Calculated properties

Calculations on LaAl2Ge2 (space group No. 164) with PBE yield a formation energy per atom of -0.5 eV per atom.
With PBE, we obtain for In2Sn (space group No. 225) a formation energy per atom of 0.0 eV per atom.
With LDA, we obtain for Mg4NiAg3Sb4 (space group No. 215) a formation energy per atom of -0.3 eV per atom.
With LDA, we obtain for MgCd2S3 (space group No. 156) a formation energy per atom of -1.0 eV per atom.
Calculations on ordered Sn0.25Si0.75 (space group No. 42) with MACE-MPA-0 (machine-learned potential) yield a formation energy per atom of 0.2 eV per atom.
With LDA, we obtain for Hf2ZrC3 (space group I4/mmm) a formation energy per atom of -1.0 eV per atom.
Calculations on CdPbSe2 (space group No. 115) with PBEsol yield a formation energy per atom of -0.4 eV per atom.
Calculations on ZrPd2 (space group No. 139) with rSCAN (remark: doubtful: it includes the strain energy of another functional's geometry) yield a formation energy per atom of -0.8 eV per atom.
Calculations on TaMoCN (space group No. 156) with RPBE (remark: doubtful: it includes the strain energy of another functional's geometry) yield a formation energy per atom of -0.4 eV per atom.
With r2SCAN, we obtain for ZrHfN2 (space group P-6m2) a formation energy per atom of -1.9 eV per atom.
Calculations on BAl2AsSb2 (space group No. 119) with PBEsol yield a formation energy per atom of 0.1 eV per atom.
With LDA, we obtain for ordered Na0.25Li1.75Se (space group No. 215) a formation energy per atom of -1.3 eV per atom.